Task: estimate the HSE result for a sheet of BiSc2SbSe2Te4 (remark: doubtful: it includes the strain energy of another functional's geometry).
Answer: ΔE$_{mix}$ vs. isostructural 2D BiSb$_{3}$Se$_{2}$Te$_{4}$ and 2D BiSc$_{3}$Se$_{2}$Te$_{4}$ -2.830 meV/atom